compound	symmetry	theory	result
Mo3ScO6	No. 206	r²SCAN+U, by a search for non-collinear orders	net moment with spins free to turn 0.00 μB per formula unit
CaAgCuCl4	Pnma	r2SCAN	volume 24.0 Å³/atom